First-principles data

| Compound | Space group | Theory | Electron effective mass m* [m0] |
|---|---|---|---|
| rhombohedral Sn5GeN8 | R-3m, no. 166 | DFT-PBEsol | 0.10 |